DFT results

Nd-substituted wurtzite AlN (25% cation-site substitution), stress-free, one quasi-random Al36Nd12N48 cell | r2SCAN+rVV10 | effective coordination number of Al 3.9 | d<sub>mean</sub>(Al), bond length 1.920 Å | effective coordination number of Nd 4.1 | d<sub>mean</sub>(Nd), bond length 2.316 Å | effective coordination number of N 3.3 | d<sub>mean</sub>(N), bond length 1.941 Å
wz-AlN:Be,Sn with 4.17% Be and 4.17% Sn as percentages of all cation sites, stress-free, one quasi-random Al44Be2Sn2N48 cell | r2SCAN+rVV10 | effective coordination number of Al 4.0 | d<sub>mean</sub>(Al), bond length 1.889 Å | effective coordination number of Be 4.0 | d<sub>mean</sub>(Be), bond length 1.831 Å | effective coordination number of Sn 4.0 | d<sub>mean</sub>(Sn), bond length 2.036 Å
B-substituted AlN in the layered hexagonal phase, kept flat, with B at 16.7% cation-site occupancy, clamped to the wurtzite phase's (0001) plane at -1% biaxial strain, one quasi-random Al40B8N48 cell | r2SCAN+rVV10 | effective coordination number of Al 3.5 | d<sub>mean</sub>(Al), bond length 1.815 Å | effective coordination number of B 2.9 | d<sub>mean</sub>(B), bond length 1.480 Å | effective coordination number of N 2.8 | d<sub>mean</sub>(N), bond length 1.699 Å
monoclinic (P21/c) ZrO2 with Al on 3.12% of the cation sites, Gd on 3.12% of the cation sites and compensating vacancies on 1.56% of the O sites, stress-free, one quasi-random Zr30AlGdO63 cell | r2SCAN+rVV10 | effective coordination number of Al 4.9 | d<sub>mean</sub>(Al), bond length 1.905 Å | effective coordination number of Zr 6.6 | d<sub>mean</sub>(Zr), bond length 2.139 Å | effective coordination number of Gd 6.8 | d<sub>mean</sub>(Gd), bond length 2.288 Å
wz-AlN:Ga,La with 16.7% Ga and 16.7% La as percentages of all cation sites, stress-free, one quasi-random Al32Ga8La8N48 cell | r2SCAN+rVV10 | effective coordination number of Al 3.9 | d<sub>mean</sub>(Al), bond length 1.914 Å | effective coordination number of Ga 3.9 | d<sub>mean</sub>(Ga), bond length 1.971 Å | effective coordination number of La 4.1 | d<sub>mean</sub>(La), bond length 2.346 Å
rock salt AlN with Be on 8.33% of the cation sites and O on 8.33% of the anion sites, stress-free, one quasi-random Al44Be4N44O4 cell | r2SCAN+rVV10 | effective coordination number of Al 6.0 | d<sub>mean</sub>(Al), bond length 2.007 Å | effective coordination number of Be 3.6 | d<sub>mean</sub>(Be), bond length 1.819 Å | effective coordination number of N 5.8 | d<sub>mean</sub>(N), bond length 1.995 Å
wurtzite AlN with Ca on 16.7% of the cation sites and Zr on 16.7% of the cation sites, (0001) film at -3% biaxial strain, one quasi-random Al32Ca8Zr8N48 cell | r2SCAN+rVV10 | effective coordination number of Al 3.9 | d<sub>mean</sub>(Al), bond length 1.891 Å | effective coordination number of Ca 4.0 | d<sub>mean</sub>(Ca), bond length 2.257 Å | effective coordination number of Zr 3.9 | d<sub>mean</sub>(Zr), bond length 2.051 Å
Y-substituted wurtzite Al<sub>0.67</sub>Sc<sub>0.33</sub>N (8.33% cation-site substitution), (0001) film at +2% biaxial strain, one quasi-random Al28Sc16Y4N48 cell | r2SCAN+rVV10 | effective coordination number of Al 3.9 | d<sub>mean</sub>(Al), bond length 1.928 Å | effective coordination number of Sc 4.1 | d<sub>mean</sub>(Sc), bond length 2.108 Å | effective coordination number of Y 4.3 | d<sub>mean</sub>(Y), bond length 2.239 Å
Sc-substituted wurtzite AlN (25% cation-site substitution), (0001) film at +1% biaxial strain, one quasi-random Al36Sc12N48 cell | r2SCAN+rVV10 | effective coordination number of Al 4.0 | d<sub>mean</sub>(Al), bond length 1.909 Å | effective coordination number of Sc 4.0 | d<sub>mean</sub>(Sc), bond length 2.083 Å | effective coordination number of N 3.8 | d<sub>mean</sub>(N), bond length 1.938 Å
rock salt Al0.67Sc0.33N with Ca on 2.08% of the cation sites and O on 2.08% of the anion sites, stress-free, one quasi-random Al31Sc16CaN47O cell | r2SCAN+rVV10 | effective coordination number of Al 5.8 | d<sub>mean</sub>(Al), bond length 2.068 Å | effective coordination number of Sc 5.9 | d<sub>mean</sub>(Sc), bond length 2.165 Å | effective coordination number of Ca 5.9 | d<sub>mean</sub>(Ca), bond length 2.241 Å
wz-AlN:Mg,W with 37.5% Mg and 12.5% W as percentages of all cation sites, stress-free, one quasi-random Al24Mg18W6N48 cell | r2SCAN+rVV10 | effective coordination number of Al 3.8 | d<sub>mean</sub>(Al), bond length 1.887 Å | effective coordination number of Mg 3.8 | d<sub>mean</sub>(Mg), bond length 2.063 Å | effective coordination number of W 3.9 | d<sub>mean</sub>(W), bond length 1.881 Å
Mg+Ti co-substituted rocksalt Al<sub>0.67</sub>Sc<sub>0.33</sub>N (cation-site fractions: 2.08% Mg, 2.08% Ti), stress-free, one quasi-random Al30Sc16TiMgN48 cell | r2SCAN+rVV10 | effective coordination number of Al 5.8 | d<sub>mean</sub>(Al), bond length 2.071 Å | effective coordination number of Sc 5.9 | d<sub>mean</sub>(Sc), bond length 2.163 Å | effective coordination number of Mg 5.9 | d<sub>mean</sub>(Mg), bond length 2.153 Å
cubic zinc-blende AlN with 8.33% of the cations substituted by Mg and 8.33% by Zr, stress-free, one quasi-random Al40Mg4Zr4N48 cell | r2SCAN+rVV10 | effective coordination number of Al 4.0 | d<sub>mean</sub>(Al), bond length 1.899 Å | effective coordination number of Zr 4.0 | d<sub>mean</sub>(Zr), bond length 2.049 Å | effective coordination number of Mg 4.0 | d<sub>mean</sub>(Mg), bond length 2.054 Å
La-substituted Al<sub>0.83</sub>Sc<sub>0.17</sub>N in the layered hexagonal phase, kept flat, with La at 4.17% cation-site occupancy, stress-free, one quasi-random Al38Sc8La2N48 cell | r2SCAN+rVV10 | effective coordination number of Al 4.4 | d<sub>mean</sub>(Al), bond length 1.964 Å | effective coordination number of La 4.9 | d<sub>mean</sub>(La), bond length 2.306 Å | effective coordination number of Sc 4.8 | d<sub>mean</sub>(Sc), bond length 2.101 Å
zinc blende AlN with Ca on 12.5% of the cation sites and Hf on 12.5% of the cation sites, stress-free, one quasi-random Al36Ca6Hf6N48 cell | r2SCAN+rVV10 | effective coordination number of Al 3.9 | d<sub>mean</sub>(Al), bond length 1.911 Å | effective coordination number of Hf 4.0 | d<sub>mean</sub>(Hf), bond length 2.038 Å | effective coordination number of Ca 4.0 | d<sub>mean</sub>(Ca), bond length 2.258 Å
antipolar ZrO<sub>2</sub> (orthorhombic, Pbca, No. 61) with cation-site occupancies of 3.12% Al and 3.12% Ga and a compensating O-site vacancy fraction of 1.56%, stress-free, one quasi-random Zr30AlGaO63 cell | r2SCAN+rVV10 | effective coordination number of Al 4.9 | d<sub>mean</sub>(Al), bond length 1.903 Å | effective coordination number of Zr 6.7 | d<sub>mean</sub>(Zr), bond length 2.144 Å | effective coordination number of Ga 5.0 | d<sub>mean</sub>(Ga), bond length 1.995 Å